We ran r²SCAN on Sc2RuGa3 (P63/mmc) and found that its mean Bader charge (Sc) is 1.48 e, its mean Bader charge (Ru) is -1.43 e and its mean Bader charge (Ga) is -0.51 e.

When C10H6N2O4 (P-1) is calculated with r²SCAN+rVV10, the mean Bader charge (C) is 0.05 e, the mean Bader charge (H) is 0.12 e, the mean Bader charge (O) is -0.49 e and the mean Bader charge (N) is 0.37 e.

We ran r²SCAN+rVV10 on La4PS3 (I4/mmm) and found that its mean Bader charge (La) is 1.62 e, its mean Bader charge (P) is -1.88 e and its mean Bader charge (S) is -1.53 e.

We ran r²SCAN on SrUO2(SeO3)2 (P-1) and found that its mean Bader charge (Sr) is 1.69 e, its mean Bader charge (U) is 3.08 e, its mean Bader charge (Se) is 2.09 e and its mean Bader charge (O) is -1.12 e.

We ran r²SCAN on CsTlV2O6 (C2/c) and found that its mean Bader charge (Cs) is 0.90 e, its mean Bader charge (Tl) is 0.84 e, its mean Bader charge (V) is 2.24 e and its mean Bader charge (O) is -1.04 e.

We ran r²SCAN on ErCuAs2 (P4/nmm) and found that its mean Bader charge (Er) is 1.69 e, its mean Bader charge (Cu) is 0.11 e and its mean Bader charge (As) is -0.90 e.

When CsHoS2 (R-3m) is calculated with r²SCAN+rVV10, the mean Bader charge (Cs) is 0.78 e, the mean Bader charge (Ho) is 1.98 e and the mean Bader charge (S) is -1.38 e.

When Sc10As3Se3 (P-62m) is calculated with r²SCAN, the mean Bader charge (Sc) is 1.19 e, the mean Bader charge (As) is -2.18 e and the mean Bader charge (Se) is -1.78 e.

We ran r²SCAN+U on Rb2KPu3O12 (R-3m) and found that its mean Bader charge (Rb) is 0.92 e, its mean Bader charge (K) is 0.88 e, its mean Bader charge (Pu) is 2.80 e and its mean Bader charge (O) is -0.93 e.

We ran r²SCAN on La12Fe6Bi (Im-3) and found that its mean Bader charge (La) is 0.81 e, its mean Bader charge (Fe) is -1.27 e and its mean Bader charge (Bi) is -1.74 e.

We ran r²SCAN on BiCd(BF4)F6 (P21/c) and found that its mean Bader charge (Bi) is 3.03 e, its mean Bader charge (Cd) is 1.64 e, its mean Bader charge (B) is 2.53 e and its mean Bader charge (F) is -0.72 e.

When HfPd2Zn3 (P4mm) is calculated with r²SCAN, the mean Bader charge (Hf) is 1.41 e, the mean Bader charge (Pd) is -0.85 e and the mean Bader charge (Zn) is 0.09 e.